Computed values

Q: What does DFT (LDA) give for the (11-20) surface plane of ferroelectric lithium metaniobate (t_film = 5.2 Å)?
A: The ionization potential (IP) is 6.51 eV.

Q: What does HSEsol give for a neutral W vacancy in a sheet of WS2 (under +1.2% of biaxial strain in its plane, 36-atom cell)?
A: The ionization potential (IP) is 6.14 eV.